DFT results

Within PBEsol, Sn$_3$As$_2$ (space group Pn$\bar{3}$m, cubic) (remark: doubtful: the k-mesh, or the interpolation on it, may be too coarse) is found to have a D(E) averaged from about 0.2 eV below to about 0.2 eV above E$_F$ of 0.271 states/eV per atom. Within r²SCAN, a two-dimensional crystal of HfTaS2Te2 is found to have a D(E) averaged from about 0.2 eV below to about 0.2 eV above E$_F$ of 0.465 states/eV per atom. Within rev-vdW-DF2, La$_8$Te (space group P$\bar{6}$2m, hexagonal) (+3% equibiaxial strain in (11$\bar{2}$0)) is found to have a D(E) averaged from about 0.2 eV below to about 0.2 eV above E$_F$ of 1.399 states/eV per atom. Within PBEsol, FePtPdNi (space group Pmmm) (+2% uniaxial strain along [001], other dimensions held) is found to have a D(E) averaged from about 0.2 eV below to about 0.2 eV above E$_F$ of 0.824 states/eV per atom, a ⟨v$_F$⟩ of 3.046 10⁵ m/s, a spin polarization near the Fermi level of -58.21 % and a maximum local spin moment of 3.300 Bohr magnetons. HfCoGe$_2$Si$_2$ (space group R3m, rhombohedral) (-3% equibiaxial strain in (11$\bar{2}$0)) was studied in PBE, where its D(E) averaged from about 0.2 eV below to about 0.2 eV above E$_F$ equals 0.272 states/eV per atom and its mean in-plane stress σ$_∥$ (positive = tensile) equals -7.551 GPa. Within PBE, IrZr (space group Pm$\bar{3}$m, cubic) is found to have a D(E) averaged from about 0.2 eV below to about 0.2 eV above E$_F$ of 0.920 states/eV per atom and a ⟨v$_F$⟩ of 5.905 10⁵ m/s. Pb$_2$TiNbO$_6$ (space group P4/mmm, tetragonal) (-2.25% equibiaxial strain in (001)) was studied in RPBE, where its D(E) averaged from about 0.2 eV below to about 0.2 eV above E$_F$ equals 0.246 states/eV per atom. MoRu$_9$ (space group P$\bar{6}$m2, hexagonal) (-1% equibiaxial strain in (0001)) was studied in PBEsol, where its D(E) averaged from about 0.2 eV below to about 0.2 eV above E$_F$ equals 0.834 states/eV per atom and its mean in-plane stress σ$_∥$ (positive = tensile) equals -7.367 GPa.